When a C atom (in C11H20O2; bonded to 2 C and O) of reacted 2,2,6,6-tetramethyl-3,5-heptanedione (enol) (turned into C12H23O2 (with CH3 from the slab, on Si)) on amorphous SiO2 with 2.1 OSiMe3 and 2.1 OH per nm² (coverage 0.69 per nm²) is calculated with r2SCAN on r2SCAN+rVV10 geometries (remark: one small patch, and a learned potential made the glass; the surface is metastable, as it has a lower form; other products may be lower), the C Bader charge (ground state) is 0.33 e, the Bader charge of C with the core hole (hole charge included) is -0.61 e and the adsorbate's uptake of Bader electrons in response to core ionisation (overstates the charge transfer) is 0.16.